Computed values

Formula; Space group; Case; Functional; Remark; Result
FeS; I-4m2; -; LDA; doubtful: the cells may be in different spin or electronic states, so their differences needn't come from the stated change; "density of states within about 0.4 eV of the Fermi level 0.865 states/eV per atom; highest zone-centre vibration of the computed cell 486.1 cm⁻¹"
Nb2SSe3; P-6m2, no. 187; -; PBE+D3(BJ); doubtful; density of states within about 0.4 eV of the Fermi level 0.714 states/eV per atom
PbMgCdSn2S5; Fmm2; I4mm order with 40% unlike pairs; PBE; -; density of states within about 0.4 eV of the Fermi level 0.058 states/eV per atom
Fe2NiB3; Cmcm; -1.5% biaxial strain in the (001) plane; PBE; -; "density of states within about 0.4 eV of the Fermi level 0.521 states/eV per atom; spin polarisation near the Fermi level -17.38 %; largest spin moment on one atom 0.627 μB; energy relative to the unstrained cell 4.132 meV/atom; mean in-plane stress, positive in tension -6.013 GPa"